r²SCAN run on monoclinic NbAs2 in C2/m, No. 12, Ni atom occupying an As lattice site (NiAs) (8-fold site), 1-in-24 replacement finished: substitution energy E_sub = 2.41 eV
r2SCAN+SOC run on BeHgS2 in P-4m2, Ga substituting for Be, 1 in 8 (remark: doubtful: it includes the strain energy of another functional's geometry) finished: substitution energy E_sub = 1.76 eV
LDA run on L21 Co2MnGa finished: electronic density of states near the Fermi level (within about 0.4 eV) = 0.706 states/eV per atom, spin polarization near E_F = 64.98 %, largest atomic spin magnetic moment = 2.485 μB; vs experiment: ordered moment 3 μB (L21, for Mn)
r²SCAN run on rhombohedral BiAlO3, Zr atom occupying an Al lattice site (ZrAl), 1-in-8 replacement finished: substitution energy E_sub = 0.82 eV